{"formula": "Hf5Ti3C8", "sg": "C2/m", "xc": "DFT (r2SCAN)", "remark": "doubtful: the cell and its end members may not have kept one structure", "mixing energy relative to TiC and HfC in the P63/mmc structure [meV per atom]": 35.34}